Calculated properties

SnPt₂S₃Se₃ (P3m1, trigonal) was studied in LDA, where its mean electron mass equals 0.48 m_e. Rb3KZn2Pb2 (Pm) (-2.25% biaxial strain in the (001) plane) was studied in PET-OMAD-S (machine-learned potential), where its volume equals 38 Å³/atom. Y3O4Br (P4/mmm) was studied in BLYP, where its volume equals 19 Å³/atom. 1T-platinum ditelluride (biaxially strained by +2% in the (0001) plane, cell otherwise fixed) was studied in HSE06, where its density of states within about 0.2 eV of the Fermi level equals 0.313 states/eV per atom, its mean Fermi velocity equals 5.326 10⁵ m/s, its energy relative to the unstrained cell equals 12.96 meV/atom and its mean in-plane stress, positive in tension equals 4.066 GPa. Within r2SCAN, V₈Al (Immm, orthorhombic) is found to have a lattice constant a of 3.041 Å, a lattice constant b of 8.958 Å, a lattice constant c of 8.960 Å, a density of 5.912 g/cm³ and a mean distance to the nearest neighbour of 2.546 Å. Within rVV10, C₂₀H₁₆Br₄FeS₈Se₈ (P1̄, triclinic) (uniaxial [010] strain of +1%) is found to have a lattice constant a of 6.619 Å, a lattice constant b of 8.203 Å, a lattice constant c of 33.08 Å, a density of 2.821 g/cm³, a mean distance to the nearest neighbour of 1.474 Å and a shortest distance from H to its first shell of neighbours of 1.091 Å. Within LDA, Ti₃Ga (I4/mmm, tetragonal) (biaxially strained by +3% in the (001) plane, cell otherwise fixed) is found to have a density of states within about 0.2 eV of the Fermi level of 1.044 states/eV per atom and a mean Fermi velocity of 2.283 10⁵ m/s. Sb2Se2Te (R-3m) (+2% uniaxial strain along [0001]) was studied in r2SCAN+D3(BJ), where its calculated band gap equals 0.6 eV. Cs₂Hg₂Te₃ (C2/m, monoclinic) (strained +4.5% in shear between [100] and [010]) was studied in HSE03, where its calculated band gap equals 0.7 eV. Within PBEsol, Y2ZrO3 (P-3m1) is found to have an energy of formation of -2.8 eV/atom. Within MS-B86bl, Cu₃AsS₄ (P4̄3m, cubic) (uniaxial [001] strain of +1%) is found to have a density of states within about 0.2 eV of the Fermi level of 0.309 states/eV per atom, an energy relative to the unstrained cell of 0.272 meV/atom and a uniaxial stress, positive in tension of 0.694 GPa. CsRbK₂Pt₂Te₄ (C2, monoclinic) (+1% equibiaxial strain in (010)) was studied in optB88-vdW, where its calculated band gap equals 0.9 eV.